Simulation summary

Task: estimate the r²SCAN+U result for FeCuF6 in P21/c.
Answer: formation energy -2.16 eV/atom